Computed values

Calculations on BaNi2Ga (P63/mmc) with r²SCAN yield an interband contribution to ε_2 at 0.5 eV of 56, an interband contribution to ε_2 at 0.75 eV of 20, an interband contribution to ε_2 at 1 eV of 13, an interband contribution to ε_2 at 1.25 eV of 11, an interband contribution to ε_2 at 1.5 eV of 14 and an interband contribution to ε_2 at 2 eV of 12. Calculations on ZrCeCa2P4 (P2/m, No. 10) with r²SCAN yield a ΔE(VB1–VB2) of 0.00 eV. Calculations on NiAg3F6 (P2_1/c, No. 14) with r2SCAN+U yield an opposite-spin valence band edge below the VBM of 0.01 eV and an E_CBM(opposite spin) − E_CBM of 1.83 eV. With r2SCAN+rVV10, we obtain for C4H4O4 (P2_1/c, No. 14) a hole eff. mass (b direction) of 1.3 mₑ, an effective mass of holes in a direction inclined at 2° to [101] of 1.5 mₑ and a m_h* along [10−1] of 49 mₑ.